DFT results

the aqueous cleavage of the Si-Si bond of SiH3-SiH3 (a cluster model of silicon) by OH⁻, 6 further explicit waters, etchant at 1 mol/L, associative path / ωB97M-V/SMD//B3LYP-D4 (remark: this method missed its lab check) / product-complex free energy at 25 °C, referenced to the free reactants -82.6 kJ/mol